First-principles data

Formula, Symmetry, Case, Theory, Remark, Substitution energy [eV]
rhombohedral CsYIn2Br6, R3, "I at the Br position (IBr) (site 1 of 2), 1 in every 18 substituted", MACE-MPA-0 (machine-learned potential), -, 0.54
C11b Cr2Al, I4/mmm, "Be substituting for Al, 1 in 9", r2SCAN, -, 0.96
rhombohedral In3GaP2As2, R3m, "Sb at the P position (SbP) (site 1 of 4), 1 in every 12 substituted", PBEsol+D3(BJ), doubtful: it includes the strain energy of another functional's geometry, 0.54
GeBrAt, P3m1, "Se substituting for At, 1 in 9", rVV10, -, 0.92
monoclinic Rb2Po3, Cc, "Cs at the Rb position (CsRb) (site 2 of 2), 1 in every 12 substituted", r2SCAN+D3(BJ)-ATM+SOC, doubtful: it includes the strain energy of another functional's geometry, -0.10
cristobalite-type germanium dioxide, P41212, "Ag at the Ge position (AgGe), 1 in every 8 substituted", PBEsol, -, 7.51
orthorhombic Y3ZrAs4, Cmmm, "Bi at the As position (BiAs) (next to 4 Y and 2 Zr), 1 in every 16 substituted", HSE06, -, 1.85
trigonal YIrZn, P31m, "Sc at the Y position (ScY), 1 in every 9 substituted", LDA, doubtful: it includes the strain energy of another functional's geometry, 0.13
orthorhombic CdHg3STe3, Amm2, "Sb at the S position (SbS), 1 in every 4 substituted", r2SCAN+SOC, doubtful: it includes the strain energy of another functional's geometry, 0.99
monoclinic ZnSbI, C2/c, "In at the Zn position (InZn), 1 in every 10 substituted", rVV10, doubtful, 0.77
monoclinic Cd2Hg2S3Te, Pm, "Ga at the Hg position (GaHg) (next to 3 S and 1 Te), 1 in every 8 substituted", r2SCAN, doubtful, -0.32
RhSbS3, -, "Ir at the Rh position (IrRh) in a sheet, 1 in every 8 substituted", LDA, doubtful: it includes the strain energy of another functional's geometry, 0.47
Nb2V3Fe, R-3m, "Os substituting for Fe, 1 in 4", LDA, doubtful: it includes the strain energy of another functional's geometry, -0.38
tetragonal nickel germanide, P4/nmm, "Fe at the Ni position (FeNi), 1 in every 16 substituted", rVV10, doubtful: it includes the strain energy of another functional's geometry, 0.40
TiSe2O6, R3, "Sc substituting for Ti, 1 in 4", rVV10, -, 0.50
tetragonal CaZn2GaAl, I-4m2, "In at the Zn position (InZn), 1 in every 10 substituted", HSE06, -, 0.05